{"compound": "RbC2O2", "space_group": "C2/m, monoclinic", "method": "r2SCAN", "mean on site force constant (Rb) [N/m]": 35, "mean on site force constant (C) [N/m]": 766, "mean on site force constant (O) [N/m]": 384}
{"compound": "CsMgPO4", "space_group": "P21/c", "method": "r2SCAN", "remark": "without LO-TO splitting", "highest zone-center phonon [cm⁻¹]": 1146}
{"compound": "2H-chromium disulfide", "space_group": "P6_3/mmc, hexagonal", "method": "r²SCAN+rVV10 and PBEsol+U", "static dielectric constant": 25.0}
{"compound": "SrTiTeO6", "space_group": "P312, trigonal", "method": "r2SCAN", "mean phonon frequency (Sr) [cm-1]": 124, "mean phonon frequency (Ti) [cm-1]": 314, "mean phonon frequency (Te) [cm-1]": 248, "mean phonon frequency (O) [cm-1]": 456}
{"compound": "ordered Ga0.75Al0.25N", "space_group": "Pm, monoclinic", "method": "r2SCAN", "rms displacement at 298 K (Ga, a) [Å]": 0.058, "rms displacement at 298 K (Ga, b) [Å]": 0.056, "rms displacement at 298 K (Ga, c) [Å]": 0.057, "rms displacement at 298 K (Al, a) [Å]": 0.058, "rms displacement at 298 K (Al, b) [Å]": 0.057, "rms displacement at 298 K (Al, c) [Å]": 0.057}
{"compound": "Ca2MgMoN4", "space_group": "Pmn2_1, orthorhombic", "method": "r2SCAN", "strongest infrared line [cm-1]": 625, "strongest infrared line's intensity [km/mol]": 2091, "total infrared intensity [km/mol]": 8345, "highest polar longitudinal frequency [cm-1]": 902}
{"compound": "TlDyTe2", "space_group": "R-3m", "method": "r²SCAN+rVV10", "highest phonon frequency [cm-1]": 161, "highest longitudinal phonon frequency at gamma [cm-1]": 161, "mean phonon frequency [cm-1]": 82, "Debye temperature of the mean phonon frequency [K]": 157, "widest phonon gap [cm-1]": 0, "zero point energy [meV/atom]": 15.2}
{"compound": "GeIrTe", "space_group": "P2_1/c, monoclinic", "system": "holes", "method": "HSE06 + spin-orbit coupling", "Seebeck coefficient at 300 K (doping 1e+18 per cm³) [μV/K]": 516, "Seebeck coefficient at 300 K (doping 1e+19 per cm³) [μV/K]": 322, "Seebeck coefficient at 300 K (doping 1e+20 per cm³) [μV/K]": 150, "Seebeck coefficient at 300 K (doping 1e+21 per cm³) [μV/K]": 54}
{"compound": "o'-phosphorus pentoxide", "system": "at 300 K", "method": "r²SCAN+rVV10", "frequency below which heat is carried in 100 nm grains (50%) [cm-1]": 126, "frequency below which heat is carried in 100 nm grains (90%) [cm-1]": 405}
{"compound": "BaCr2(P2O7)2", "space_group": "P-1, triclinic", "method": "r²SCAN+U", "vibrational free energy (50 K) [meV/atom]": 95, "vibrational free energy (100 K) [meV/atom]": 94, "vibrational free energy (200 K) [meV/atom]": 87, "vibrational free energy (298 K) [meV/atom]": 75, "vibrational free energy (600 K) [meV/atom]": 5, "vibrational free energy (1000 K) [meV/atom]": -138}
{"compound": "NiZrF6", "space_group": "R-3, rhombohedral", "system": "at 300 K", "method": "r²SCAN+U", "lattice thermal conductivity (a) [W/(m K)]": 3.4, "lattice thermal conductivity (b) [W/(m K)]": 3.4, "lattice thermal conductivity (c) [W/(m K)]": 5.0}
{"compound": "BiCu2GaSe4", "space_group": "I-42m, tetragonal", "method": "r2SCAN", "powder d [pm/V]": 38.0, "largest d with pump and harmonic polarised alike [pm/V]": 51.9, "Miller ratio [pm/V]": 0.042}